First-principles data

With r²SCAN, we obtain for CsCuC2 (P4/mmm) (constrained to the RbCuC2 lattice) a median optical transition energy of 4.629 eV.
With r2SCAN-L, we obtain for TlH2N (P21/m) (+0.5% (001) biaxial strain) a conduction-band effective mass of 0.35 m_0.
Calculations on TaRh (P4/mmm) with GGA-PBEsol yield a V/N of 15.4 Å3/atom.
With WC, we obtain for Nb3Cr3C2N4 (P3m1) a calculated band gap of 0.00 eV.
Calculations on Pd8Cu (I4/mmm) with GGA-PBEsol yield a frequency of the lowest Γ-point optical mode (negative values denote imaginary frequencies) of 121.2 1/cm.
Calculations on CsKPdSe2 (Imm2) with TASK yield a harmonic average of the effective mass of holes over crystal directions of 1.293 m_0.
With GGA-PBEsol, we obtain for Hf2Co6B (Fm-3m) a DOS near EF (about ±0.2 eV) of 0.810 states/eV per atom, a DOS spin polarization near EF of 3.02 % and a largest on-site spin moment of 0.374 μ_B.
With r2SCAN+rVV10, we obtain for Ti2SSeTe2 (R3m) a V/N of 24.2 Å3/atom.